At the GGA-PBE level, Hf2Ti3N5 in R-3m (+2% biaxial strain in the (0001) plane) shows an average DOS within approximately ±0.2 eV of the Fermi level of 0.407 states/eV per atom, a strain-induced change in total energy of 11.91 meV per atom and a mean in-plane stress σ∥ (positive = tensile) of 9.141 GPa.

According to DFT-LDA, CoCu in P63/mmc (+1.5% biaxial strain in the (0001) plane, other dimensions held) has an average DOS within approximately ±0.2 eV of the Fermi level of 0.986 states/eV per atom, a mean Fermi velocity ⟨vF⟩ of 3.226 10⁵ m/s, a spin polarization near the Fermi level of -67.55 % and a maximum site-projected spin moment of 1.612 μB.

According to vdW-DF-C09, orthorhombic SrCaRu2O6 in Imm2 (+1.5% strain applied along the [100] axis) has an average DOS within approximately ±0.2 eV of the Fermi level of 0.591 states/eV per atom, a spin polarization near the Fermi level of -17.35 % and a maximum site-projected spin moment of 1.163 μB.

At the WC level, trigonal PtAs2O6 in P-31m shows an average DOS within approximately ±0.2 eV of the Fermi level of 0.341 states/eV per atom.

At the r2SCAN meta-GGA level, trigonal silver(I) oxide (Ag2O) in P-3m1 (cell parameters taken from Ti2O) shows an average DOS within approximately ±0.2 eV of the Fermi level of 0.538 states/eV per atom and a mean Fermi velocity ⟨vF⟩ of 4.407 10⁵ m/s.

At the rSCAN level, hexagonal NbReS4 in P-6m2 shows an average DOS within approximately ±0.2 eV of the Fermi level of 0.697 states/eV per atom.

According to GGA-PBE, rhombohedral Ni2CuSn in R3m ((0001) in-plane biaxial strain of +1%) has an average DOS within approximately ±0.2 eV of the Fermi level of 0.515 states/eV per atom.

According to DFT-LDA, ZrNbIr2 in Amm2 has an average DOS within approximately ±0.2 eV of the Fermi level of 0.667 states/eV per atom and a mean Fermi velocity ⟨vF⟩ of 3.790 10⁵ m/s.

According to PW91, L10 NiCu in P4/mmm (remark: doubtful) has an average DOS within approximately ±0.2 eV of the Fermi level of 1.207 states/eV per atom.

As measured, Al (Fm-3m) has a shear modulus of 26 GPa (bulk), a Young's modulus of 69 GPa (bulk), a Poisson's ratio of 0.34 (face-centered cubic), a longitudinal speed of sound of 6.4 km/s (plate (bulk) velocity) and a transverse speed of sound of 3.04 km/s (298 K). According to GGA-PBEsol, aluminum (Al) has an average DOS within approximately ±0.2 eV of the Fermi level of 0.404 states/eV per atom, a G_Hill of 30.89 GPa, a Young's modulus (Voigt–Reuss–Hill average) of 82.44 GPa, a ν_VRH of 0.335, a longitudinal acoustic velocity (polycrystalline average) of 6.708 km s⁻¹ and a polycrystalline shear wave velocity of 3.344 km s⁻¹.

At the GGA-PBEsol level, trigonal MnCo2 in P-3m1 (2.5 GPa) shows an average DOS within approximately ±0.2 eV of the Fermi level of 1.510 states/eV per atom and a mean Fermi velocity ⟨vF⟩ of 2.911 10⁵ m/s.

At the GGA-PBEsol level, orthorhombic Ta3NbRu4 in Pmmm (6 GPa) shows an average DOS within approximately ±0.2 eV of the Fermi level of 0.828 states/eV per atom.